First-principles data

Ag2ReCl7 (space group C2/c, monoclinic) | r²SCAN+rVV10 | calculated band gap in the semiconducting spin channel: 1.38 eV
Ca2Cu3 (space group Immm) | r²SCAN | plasma energy: 4.85 eV | Fermi velocity vF (rms): 6.13 ×10⁵ m/s | resistivity–mean free path product (ρλ): 13.6 ×10⁻¹⁶ Ω m² | smallest principal plasma frequency: 3.90 eV | ħω_p (max): 5.66 eV | best-axis ρλ: 10.7 ×10⁻¹⁶ Ω m²